{"compound": "LiInTe2", "space_group": "P-3m1", "system": "+0.75% uniaxial strain along [11-20]", "method": "HSE06", "a-axis length [Å]": 4.229, "lattice parameter c [Å]": 6.933, "volumetric mass density [g/cm^3]": 5.799, "nearest-neighbor distance averaged over all atoms [Å]": 2.979, "min. Li–1NN distance [Å]": 3.011, "longest center-to-vertex distance in the Li coordination polyhedron [Å]": 3.019, "measured": "unstrained LiInTe2 (tetragonal, I-42d): density 4.87 g/cm³"}